DFT results

| Compound | Space group | Case | Functional | Remark | Bi 4f core-level binding energy shift relative to substitutional Bi on the Si site in charge state +1 [eV] |
|---|---|---|---|---|---|
| diamond cubic Si | Fd-3m, #227 | Bi_Si–Zn_Si pair, charge -1, atom: Bi with 3 Si at 2.62 Å and 1 Zn at 2.65 Å, part of the defect | PBEsol ΔSCF on r2SCAN geometries | such values missed their lab check, which had only other elements; one k-point can split like atoms by about 0.3 eV; the frozen core may make Bi's shifts too large | -1.00 |